DFT results

crystal; system; method; remark; log10 of the net rate per site in s⁻¹ at 150 °C, for this reaction in the absence of competing ones; log10 of the net rate per site in s⁻¹ at 250 °C, for this reaction in the absence of competing ones; log10 of the net rate per site in s⁻¹ at 350 °C, for this reaction in the absence of competing ones; log10 of the net rate per site in s⁻¹ at 450 °C, for this reaction in the absence of competing ones
dried a-SiO2 substrate with strained Si exposed at the surface and free OH at 1.4 groups/nm²; reaction aniline → NHPh* + H* (by N-H scission, opening one of the surface's Si-O bonds), A = 1.45 nm², P = 10 Pa; transition-state theory on optB88-vdW//r²SCAN+rVV10; "r2SCAN+rVV10 missed its lab check on sticking probabilities; one patch of a glass that a learned potential made; the product can fall back, so it assumes a further step that takes 1 s; the slab has a lower form"; 2.9; 2.4; 1.8; -0.2